Calculated properties

a mean-field microkinetic model on optB88-vdW//rev-vdW-DF2 (worse than guessing on published processes) predicts that the RhAl film grown by thermal ALD from sequential RhH(PF₃)₄ and AlH(CH₃)₂ exposures, in that order, on Al/Rh-terminated RhAl(110) (doses: 10 Pa for 2 s then 100 Pa for 10 s, with 5 s purges) (remark: this model missed its lab check; growth from the precursor alone may be false; saturation is unsure, as dense layers rebuild the surface; no growth of RhAl, with solid C favoured; that may be false, as this functional puts deposition too far uphill; not yet steady) has a net Al gain per ALD cycle at a substrate temperature of 200 °C of 0.014 atoms/nm² and a net Rh gain per ALD cycle at a substrate temperature of 200 °C of 0.00 atoms/nm².